Calculated properties

## Y2NiAl4Si2 [C2/m]
HSE06 results
density of electronic states g(E) within roughly 0.4 eV on either side of the Fermi level: 0.269 states/eV per atom